Calculated properties

compound	symmetry	system	theory	remark	result
tetragonal ordered InP₀.₂₅As₀.₅Sb₀.₂₅	I4̄, tetragonal	-	hybrid DFT (HSE06)	-	energy at which optical absorption first reaches 10 per micrometre 1.952 eV; 589 nm reflectivity 37.91 %; refractive index n (λ = 589 nm) 4.071; optical constant k at λ = 589 nm 0.715; refractive index n (λ = 193 nm) 1.254; optical constant k at λ = 193 nm 2.540
monoclinic RhCs₃ClF₅	Cm, monoclinic	constrained to the Rb₃RhClF₅ lattice	vdW-DF-cx	doubtful	me* 2.87 m₀